Compound  Symmetry  System  Functional  Remark  Result
Sr2Th5V8O32  P-4  -  r2SCAN meta-GGA  -  volume 13.3 Å³/atom
BiSbS$_3$  Pnma, No. 62  -  r²SCAN+rVV10  -  computed band gap 1.33 eV
lithium zinc gallium oxide LiZnGaO$_3$  Cmc2$_1$, No. 36  -  a calculation of effective masses (r²SCAN on HSE06's structure, without spin-orbit coupling)  or more  hole mass in the heaviest direction 50 mₑ
yttrium niobium nitride YNbN$_2$  P6$_3$/mmc, No. 194  -  r²SCAN, quasi-harmonic to first order  -  mean linear thermal expansion at 300 K by r2SCAN 5.6 10⁻⁶/K; mean linear thermal expansion from 300 to 1000 K by r2SCAN 6.7 10⁻⁶/K; mean Grüneisen parameter at 300 K by r2SCAN 1.57; thermal pressure coefficient at 300 K by r2SCAN 4.02 MPa/K
TaNbRe$_2$ intermetallic  Fm$\bar{3}$m, No. 225  -  r²SCAN, for the best-conducting or the mean polarisation  above a zero of ε1 at 0.75 eV that is too damped to count  energy of the lowest plasmon for the best-conducting or the mean polarisation 15.34 eV
YMn₂Si₂  I4/mmm, tetragonal  -  r2SCAN meta-GGA  -  formation energy -0.63 eV/atom
Ca2TiO4  Fd-3m  (100) surface  r2SCAN meta-GGA  -  ionization potential 5.71 eV
Cu$_2$Zn$_3$Ga intermetallic  P$\bar{3}$m1, No. 164  -  r2SCAN meta-GGA  -  formation energy -0.01 eV/atom
RbBaTiTaO$_6$  P3m1, No. 156  -  r2SCAN meta-GGA  -  computed band gap 2.44 eV
Ag$_2$HgSiTe$_4$  Pc, No. 7  -  r2SCAN meta-GGA  -  lattice thermal conductivity along a at 300 K by the Boltzmann equation in r2SCAN 0.47 W/(m K); lattice thermal conductivity along b at 300 K by the Boltzmann equation in r2SCAN 0.41 W/(m K); lattice thermal conductivity along c at 300 K by the Boltzmann equation in r2SCAN 0.47 W/(m K); free path beyond which half of the heat is carried at 300 K by the Boltzmann equation in r2SCAN 49.4 nm; mean lattice thermal conductivity with one isotope of each element at 300 K by the Boltzmann equation in r2SCAN 0.45 W/(m K); share of the heat-carrying phonons' scattering that is by four-phonon collisions at 300 K by the Boltzmann equation in r2SCAN 28.7 %
HfSnSe3  Pnma  temperature: 600, bands: hse06, carriers: electrons, doping: 19  AMSET without the carriers' screening of phonons (r²SCAN's bands fitted to HSE06's, with spin-orbit coupling)  -  Seebeck coefficient with 10¹⁹ electrons per cm³ at 600 K by AMSET -450 μV/K; peak power factor with electrons at 600 K by AMSET 11.5 μW/(cm K²); peak power factor with electrons at 600 K by AMSET along the best axis 34.0 μW/(cm K²); ratio of the best axis's peak power factor with electrons at 600 K by AMSET to the worst axis's at that doping 257.7; peak figure of merit with electrons at 600 K for an assumed lattice 0.52
TaNbO$_3$F$_3$  Cc, No. 9  -  r2SCAN meta-GGA  -  density 5.04 g/cm³; energy above competing phases 22 meV/atom; cohesive energy 6.39 eV/atom; states at Fermi level 0.22 per eV per atom